DFT results

## ZrZnInAl intermetallic (Pmmm)
r2SCAN results
ρ(300 K): 7.7 μΩ·cm

## MgZrRuRh (P4mm)
r2SCAN results
ρ(300 K): 8.1 μΩ·cm

## Sc2NiAg intermetallic (P4/mmm)
PBEsol results
ρ(300 K): 20.1 μΩ·cm

## ZrIn2Al intermetallic (I4/mmm)
r2SCAN results
ρ(300 K): 11.7 μΩ·cm

## B3N2As (P3m1), at 4 GPa
r2SCAN results
ρ(300 K): 23.9 μΩ·cm

## Ti3VC3N (Amm2)
r2SCAN results
ρ(300 K): 25.9 μΩ·cm

## barium ruthenium nickel germanide (BaRuNiGe2) (I-4m2)
PBEsol results
ρ(300 K): 28.2 μΩ·cm

## Pt2Cu intermetallic (C2/c)
r2SCAN results
ρ(300 K): 22.7 μΩ·cm

## Al4RhNi intermetallic (I422)
PBEsol results
ρ(300 K): 15.7 μΩ·cm

## lanthanum cadmium aluminum germanide (La3CdAl3Ge2) (P-62m)
PBEsol results
remark: doubtful
ρ(300 K): 101.1 μΩ·cm

## ZrCuSiP (P4/nmm)
PBEsol results
ρ(300 K): 15.5 μΩ·cm

## Y2RuAl intermetallic (P4/mmm)
PBEsol results
ρ(300 K): 18.9 μΩ·cm

## vanadium niobium antimonide (V2NbSb) (Ama2), at the lattice parameters of Ti2NbSb
r2SCAN results
remark: doubtful
ρ(300 K): 213.2 μΩ·cm

## RhNi4Al5 intermetallic (P4/mmm)
PBEsol results
ρ(300 K): 8.3 μΩ·cm

## Nb2WMo intermetallic (Fm-3m)
r2SCAN results
ρ(300 K): 4.6 μΩ·cm

## Y4GaPS2 (P2/m)
r2SCAN results
ρ(300 K): 31.7 μΩ·cm